compound, space group, case, functional, result
Zr2Co2Al, P4/mbm, "neutral Co-on-Al antisite, 30-atom cell", HSEsol, density of states within about 0.4 eV of the Fermi energy 0.449 states/eV per atom; DOS spin polarization near E_F 16.38 %; total magnetic moment per cell 12.22 μB; highest spin moment of any atom 1.948 μB
Ba2IrO6Sc, Fm-3m, -, DFT-r2SCAN, density of states within about 0.4 eV of the Fermi energy 0.285 states/eV per atom; DOS spin polarization near E_F -81.16 %; highest spin moment of any atom 0.943 μB